First-principles data

[HSE06] Yb3Al2Si3O12 (space group Ia-3d): calculated band gap = 1.86 eV